[LAK] orthorhombic NbO4Ta [Cmmm]: density of states within about 0.2 eV of the Fermi energy = 0.442 states/eV per atom
[PBEsol] K2PbHfO4 [P-3m1]: density of states within about 0.2 eV of the Fermi energy = 0.733 states/eV per atom
[r2SCAN+rVV10] tetragonal FeMnPt6 [P4/mmm], ε_[110] = +1.5%, uniaxial: density of states within about 0.2 eV of the Fermi energy = 0.635 states/eV per atom, spin polarization around the Fermi energy = 6.43 %, maximum local spin moment = 4.090 Bohr magnetons
[PBEsol] rhombohedral Mo2N5Zr3 [R-3m], under 2 GPa pressure: density of states within about 0.2 eV of the Fermi energy = 0.486 states/eV per atom
[PBE] tetragonal In2NSb [P-4m2] (remark: doubtful): density of states within about 0.2 eV of the Fermi energy = 0.396 states/eV per atom, ⟨vF⟩ = 5.438 10⁵ m/s
[r2SCAN] trigonal MoPdTe4 [P-3m1], using the PtMoTe4 cell parameters: density of states within about 0.2 eV of the Fermi energy = 0.579 states/eV per atom
[r2SCAN] rhombohedral HfN5Nb2Zr2 [R3m], under 8 GPa pressure: density of states within about 0.2 eV of the Fermi energy = 0.330 states/eV per atom
[PBE] tetragonal HfNbO4 [P-4m2], under 1.5 GPa pressure: density of states within about 0.2 eV of the Fermi energy = 0.663 states/eV per atom